First-principles data

According to MACE-MPA-0 (machine-learned potential), Cd4Zn2Se3STe2 (C2) has a formation energy of -0.58 eV per atom.